1. AlAsIn2P2 [P3m1], +0.8% biaxial strain parallel to (0001): HSE06 mean electron effective mass 0.10 m_e
2. orthorhombic tridymite (O2Si) [C2221], +2% strain applied along the [100] axis: r2SCAN mean electron effective mass 0.56 m_e; vs experiment: O2Si (amorphous): electron mass 0.5 m_e (film, tunnelling effective mass, thermally grown thin oxide, Fowler-Nordheim tunnelling)
3. C2H12Ga2N2 [P21/c]: vdW-DF-C09 mean electron effective mass 1.02 m_e
4. BaCdO2 [P4/nmm]: PBEsol+D3(BJ) mean electron effective mass 0.24 m_e
5. ordered Cs2Se0.25S0.25Te0.5 [P2/m]: PBEsol mean electron effective mass 0.32 m_e
6. Hf2S8SnZr [P1], pressure: 1 GPa: r2SCAN+D3(BJ) (remark: doubtful) mean electron effective mass 0.53 m_e
7. Br2Cl2CsLu [R3m], pressure: 1 GPa: r2SCAN+rVV10 (remark: doubtful) mean electron effective mass 1.64 m_e
8. Ca2O6PdZr [Fm-3m]: LDA (remark: doubtful) mean electron effective mass 0.39 m_e
9. F3P [Ama2], (100) biaxial strain, ε∥ = +1.5%, ε⊥ = 0: r2SCAN+D3(BJ) mean electron effective mass 2.01 m_e
10. B2CrGaO6 [R-3], +2.25% strain applied along the [0001] axis: WC (remark: doubtful) mean electron effective mass 3.96 m_e
11. As2OS2 [C2/m]: r2SCAN+D3(BJ) mean electron effective mass 0.44 m_e
12. CsSbSr [P63/mmc]: HSE06 mean electron effective mass 0.36 m_e
13. HfN8Si5 [F-43m]: PBEsol mean electron effective mass 0.49 m_e
14. trirutile-type MgO6Ta2, -1.5% biaxial strain parallel to (001): r2SCAN mean electron effective mass 1.44 m_e
15. AgAuBr6K8 [Immm]: r2SCAN mean electron effective mass 0.60 m_e
16. orthorhombic GeSe, -1.5% strain applied along the [010] axis: rev-vdW-DF2 mean electron effective mass 0.22 m_e